Q: What does HSEsol give for the (10$\bar{1}$0) surface of intermetallic Mg$_{2}$Rh in P$\bar{6}$2m, hexagonal (film thickness 19.4 Å)?
A: The electronic density of states near the Fermi level (within about 0.2 eV) is 0.270 states/eV per atom.

Q: What does r²SCAN give for Cd substituting for Ca (site 2 of 3) in SrCa6Mg2 in P4/mmm (1 in 24)?
A: The a-axis lattice constant is 5.232 Å, the cell length c is 13.18 Å, the average bond length at the dopant site (12 nearest neighbors) is 3.751 Å and the atomic volume change ΔΩ/Ω$_{0}$ is -2.354 %.

Q: What does GGA-PBEsol give for As substituting for C in Y2CSe in P63/mmc (1 in 8)?
A: The electronic density of states near the Fermi level (within about 0.4 eV) is 0.154 states/eV per atom.

Q: What does GGA-PBEsol give for Zr substituting for U in UAu2Al in Pnma (1 in 8) (remark: not the ground state)?
A: The electronic density of states near the Fermi level (within about 0.4 eV) is 1.657 states/eV per atom, the spin polarization around the Fermi energy is 70.05 %, the total magnetization of the cell is 16.21 μ_B and the largest on-site spin moment is 2.084 μ_B.

Task: estimate the HISS result for a (100) thin film of potassium sodium scandium fluoride K$_{2}$NaScF$_{6}$ (~12 Å thick, outermost F replaced by Br).
Answer: electron affinity χ 2.79 eV

Task: estimate the TASK result for cubic perovskite NbBaO$_{3}$ in Pm$\bar{3}$m, cubic.
Answer: reflectance at 589 nm 76.42 %, optical constant n at 589 nm 0.127, optical constant k at λ = 589 nm 0.938, optical constant n at 193 nm 2.361 and optical constant k at λ = 193 nm 1.294

Q: What does r²SCAN+SOC give for intermetallic Ti$_{4}$Rh$_{5}$Al in P4/mmm, tetragonal (remark: doubtful: it includes the strain energy of another functional's geometry)?
A: The formation energy per atom is -0.88 eV per atom.

Q: What does vdW-DF give for Sb$_{Pd}$ in intermetallic TiPd$_{2}$ in I4/mmm, tetragonal (1 out of 18) (remark: doubtful: it includes the strain energy of another functional's geometry)?
A: The substitutional energy is 0.38 eV.

Q: What does WC give for a (001) thin film of intermetallic Nb$_{2}$Co$_{7}$ (~12 Å thick, outermost Co replaced by Ru)?
A: The electronic density of states near the Fermi level (within about 0.2 eV) is 1.235 states/eV per atom, the spin polarization around the Fermi energy is -22.58 % and the largest on-site spin moment is 0.895 μ_B.

Q: What does SOGGA give for neutral Te$_{In}$ (next to 6 Te) in indium mercury telluride In$_{2}$HgTe$_{2}$ in P$\bar{1}$, triclinic (30 atoms/cell)?
A: The electronic density of states near the Fermi level (within about 0.4 eV) is 0.376 states/eV per atom.

Q: What does GGA-PBEsol give for the (101) surface of zirconium tantalum carbide ZrTaC$_{2}$ in P4/nmm, tetragonal (film thickness 9.1 Å)?
A: The E$_{vac}$ − E$_{F}$ is 3.98 eV.

Q: What does GGA-PBEsol give for the (100) surface of palladium tin arsenide Pd$_{8}$SnAs$_{2}$ in P$\bar{1}$, triclinic (film thickness 4.5 Å)?
A: The electronic density of states near the Fermi level (within about 0.2 eV) is 0.405 states/eV per atom.